compound  space group  system  functional  remark  result  experiment
orthorhombic Ni$_{3}$Ag$_{3}$Al$_{2}$  Pmm2  +1% biaxial strain parallel to (001)  DFT (LDA)  -  density of states within about 0.2 eV of the Fermi level 0.535 states/eV per atom; energy relative to the unstrained cell 1.712 meV/atom; mean in-plane stress, positive in tension 2.006 GPa  -
tetragonal K$_{5}$NBr$_{2}$  P4/mmm  at a pressure of 0.5 GPa  PBE+D3  doubtful  density of states within about 0.2 eV of the Fermi level 0.176 states/eV per atom  -
ZrTiSi4  F222  +2% uniaxial strain along [001]  DFT-r2SCAN  -  density of states within about 0.2 eV of the Fermi level 0.335 states/eV per atom  -
tetragonal PbGe$_{4}$  I-4m2  +2.4% biaxial strain parallel to (001)  DFT-PBEsol  doubtful  density of states within about 0.2 eV of the Fermi level 0.136 states/eV per atom  -
CuCoPtNi  Pmmm  -  MS2  -  density of states within about 0.2 eV of the Fermi level 0.582 states/eV per atom; mean Fermi velocity 4.710 10⁵ m/s; spin polarisation near the Fermi level -42.66 %; largest spin moment on one atom 2.032 μB  -
rock-salt TaC  Fm-3m  -1% uniaxial strain along [111]  rev-vdW-DF2  -  density of states within about 0.2 eV of the Fermi level 0.319 states/eV per atom; mean Fermi velocity 9.421 10⁵ m/s; energy relative to the unstrained cell 1.480 meV/atom; uniaxial stress, positive in tension -4.192 GPa  -
cubic SnGe  F-43m  uniaxial ε_[111] = +1%, ε$_{⊥}$ = 0  RPBE  -  density of states within about 0.2 eV of the Fermi level 0.050 states/eV per atom  -
tetragonal SrPd$_{2}$AsBi  I4mm  with the lattice vectors of SrPd$_{2}$AsSb  DFT-r2SCAN  -  density of states within about 0.2 eV of the Fermi level 0.374 states/eV per atom  -
tetragonal Ce$_{2}$BiO$_{2}$  I4/mmm  -  SCAN  doubtful: the average over energy may be far from the value at the Fermi level itself, and can even change the other way  density of states within about 0.2 eV of the Fermi level 1.003 states/eV per atom  -
C15 ZrMo$_{2}$  Fd-3m  -  DFT-PBEsol  -  density of states within about 0.2 eV of the Fermi level 0.556 states/eV per atom; shear modulus (Hill average) 59.88 GPa; Young's modulus (Hill average) 163.6 GPa; elastic constant C11 271.1 GPa; elastic constant C12 168.5 GPa; elastic constant C44 66.41 GPa  shear modulus = 66.1 GPa (C15 Laves, polycrystal, corrected for porosity, sample contains 5% Mo, pulse-echo ultrasound)
tetragonal La$_{2}$AlRuO$_{6}$  P4/mmm  at a pressure of 6 GPa  LAK  -  density of states within about 0.2 eV of the Fermi level 0.383 states/eV per atom  -
cubic LaCoO3  Pm-3m  at 3 GPa  WC  -  density of states within about 0.2 eV of the Fermi level 0.785 states/eV per atom; spin polarisation near the Fermi level -77.74 %; largest spin moment on one atom 1.201 μB  -